DFT results

When Fe5CoB6 (Amm2) (+1.2% biaxial strain in the (100) plane) is calculated with DFT (PBE) (remark: doubtful), the energy relative to the unstrained cell is 2.214 meV/atom.
We ran PET-OMat-S (machine-learned potential) on FeZr6Te2 (P-62m, #189) (+1.5% axial strain in the [1-100] direction) and found that its energy relative to the unstrained cell is 1.686 meV/atom and its uniaxial stress, positive in tension is 1.741 GPa.